First-principles data

At the r2SCAN on HSE06 geometries level, Al on Si's site next to P on Si's site in ZrSiO4 [I41/amd] (charge +1, spin 1/2, about Cs symmetry, nucleus: Zr with 8 O at 2.12 to 2.34 Å, 2.34 Å from the atom with the most spin) (remark: the isotropic part lacks core polarization; in a test radical the isotropic part was over 25% off the all-electron value) shows an axial hyperfine parameter b of ⁹¹Zr (defined by A∥ = a + 2b) of 0.44 MHz. At the HSE06 hybrid DFT level, Cl on O's site next to Y on Zr's site in monoclinic ZrO2 [P21/c] (charge +1, spin 1/2, on the O site with 3 Zr at a mean 2.09 Å, about C1 symmetry, nucleus: Zr with 7 O at 2.04 to 2.28 Å, 2.21 Å from the atom with the most spin) (remark: this charge is never the stable one; the isotropic part lacks core polarization) shows an axial hyperfine parameter b of ⁹¹Zr (defined by A∥ = a + 2b) of 0.49 MHz.